First-principles data

GGA-PBEsol run on L12 Pt3Zr finished: DOS near E_F (about ±0.2 eV) = 0.163 states/eV per atom, mean carrier speed at the Fermi energy = 3.781 10⁵ m/s, Hill-averaged shear modulus G_H = 119.2 GPa, Hill-averaged Young's modulus = 308.9 GPa, elastic stiffness coefficient c11 = 378.7 GPa, elastic stiffness coefficient c12 = 187.8 GPa
GGA-PBEsol run on Heusler-type Mn3Si (remark: doubtful) finished: DOS near E_F (about ±0.2 eV) = 0.984 states/eV per atom, mean carrier speed at the Fermi energy = 1.807 10⁵ m/s, spin polarisation near the Fermi level = 73.47 %, Hill-averaged shear modulus G_H = 108.4 GPa, Hill-averaged Young's modulus = 280.1 GPa, elastic stiffness coefficient c11 = 318.4 GPa
HSE06 run on Ag2AuCdSc4 [R-3m, No. 166] finished: DOS near E_F (about ±0.2 eV) = 0.539 states/eV per atom, Hill-averaged shear modulus G_H = 41.36 GPa, Hill-averaged Young's modulus = 107.2 GPa, elastic stiffness coefficient c11 = 153.1 GPa, elastic stiffness coefficient c12 = 61.41 GPa, elastic stiffness coefficient c13 = 46.77 GPa
optB88-vdW run on D022 VAl3 [I4/mmm], +1.2% shear strain between [100] and [001] finished: DOS near E_F (about ±0.2 eV) = 0.241 states/eV per atom, mean carrier speed at the Fermi energy = 1.961 10⁵ m/s
MS-B86bl run on NSc2Ti6 [Fm-3m, No. 225], +1.5% [001] uniaxial strain finished: DOS near E_F (about ±0.2 eV) = 1.254 states/eV per atom
LAK run on PdAuAl2 [P-3m1] finished: DOS near E_F (about ±0.2 eV) = 0.393 states/eV per atom, mean carrier speed at the Fermi energy = 9.171 10⁵ m/s
TPSS run on Al3NbRu2 [P4/mmm, No. 123], +2.25% shear, axes [001] and [100] finished: DOS near E_F (about ±0.2 eV) = 0.705 states/eV per atom
rVV10 run on YPdAl5 [P4/mmm], -1% uniaxial strain along [100] finished: DOS near E_F (about ±0.2 eV) = 0.323 states/eV per atom, energy difference ΔE with respect to the unstrained lattice = 0.928 meV per atom, uniaxial stress (tension positive) = -1.591 GPa